DFT results

## CoSi (space group P213), interstitial He, another low site, He next to 3 Si and 4 Co, 1.66 Å from the nearest ideal Si site
r²SCAN results
He vibrational energy ħω (lowest of three modes, frozen host lattice): 67 meV
He LVM energy (middle of 3 modes, fixed host): 84 meV
highest of the three localised-mode energies of helium (frozen host): 84 meV